First-principles data

| Formula | Space group | System | Method | Remark | Result |
|---|---|---|---|---|---|
| NaYO2 | P63/mmc | - | DFT-LDA | - | wavenumber of the lowest-lying optical phonon at the Brillouin zone centre (negative if imaginary) 40.61 1/cm; average high-frequency dielectric constant 3.633; long-wavelength index of refraction (isotropic average) 1.906; Δn (n<sub>e</sub> − n<sub>o</sub>) -0.236 |
| AgNi<sub>3</sub>Ru<sub>2</sub> | P4/mmm | using the Fe<sub>2</sub>Ni<sub>3</sub>Ag cell parameters | MS1 | - | calculated E<sub>g</sub> 0.00 eV |
| ordered Cs<sub>0.2</sub>K<sub>0.8</sub>H | C2/m | - | MACE-MPA-0 (machine-learned potential) | - | formation energy -0.24 eV per atom |
| Cl<sub>8</sub>Hg<sub>2</sub>PdRb<sub>2</sub> | C2/m | sheared by +1.5% between the [010] and [001] axes | HSE12 | - | calculated min. direct gap 3.920 eV |
| BaGeAs2O8 | C2/m | -1% biaxial strain in the (001) plane | PET-MAD-S 1.6 (machine-learned potential) | - | mean atomic volume 13.8 Å³ per atom |
| Ag<sub>2</sub>BaSeSiTe<sub>3</sub> | Cm | - | SevenNet-l3i5 (machine-learned potential) | - | wavenumber of the lowest-lying optical phonon at the Brillouin zone centre (negative if imaginary) 22.26 1/cm |
| AsNa<sub>2</sub>PRb<sub>4</sub> | P-6m2 | - | r2SCAN+SOC | - | mean atomic volume 34.9 Å³ per atom |
| HfIrRh2 | P4/mmm | - | DFT (PBEsol) | - | B<sub>0</sub> 266 GPa |
| ordered CdS<sub>0.5</sub>Se<sub>0.5</sub> | I4<sub>1</sub>/amd | - | PBEsol+SOC | - | DOS within ~0.2 eV of E<sub>F</sub> 0.246 states/eV per atom |
| Ag<sub>2</sub>O<sub>7</sub>Sb<sub>2</sub> | C2/m | - | PBEsol+D3(BJ) | - | DOS within ~0.4 eV of E<sub>F</sub> 0.326 states/eV per atom |
| PbSe<sub>2</sub>Sn | P4/mmm | +1.6% (001) biaxial strain, out-of-plane dimension fixed | DFT (PBEsol) | without LO-TO splitting | maximum zone-center phonon frequency (no LO-TO splitting) 101 1/cm |
| Cu<sub>5</sub>F<sub>8</sub>La | I-4m2 | - | HSE06 hybrid DFT | - | theoretical density 4.598 g/cm³; mean distance to the closest neighbouring atom 1.895 Å; c lattice constant 6.516 Å; average nearest-neighbor distance at the 4-coordinate Cu site 2.296 Å |
| BCaPd<sub>3</sub> | P4mm | - | r2SCAN meta-GGA | - | mean atomic volume 15.6 Å³ per atom |
| Br<sub>5</sub>ClCs<sub>2</sub>Li<sub>4</sub> | I-42m | - | r2SCAN meta-GGA | - | lattice parameter along the a axis 5.987 Å; c lattice constant 19.53 Å; theoretical density 3.457 g/cm³; mean distance to the closest neighbouring atom 2.680 Å; distance from chlorine to the closest atom in its first coordination shell 2.395 Å; maximum distance from Cl to its first-shell neighbors 2.395 Å |
| AuNSr<sub>2</sub> | R-3m | - | HLE16 | - | average high-frequency dielectric constant 6.795; long-wavelength index of refraction (isotropic average) 2.607 |
| BeP<sub>2</sub>Sn | I-42d | - | r2SCAN meta-GGA | - | mean atomic volume 19.9 Å³ per atom |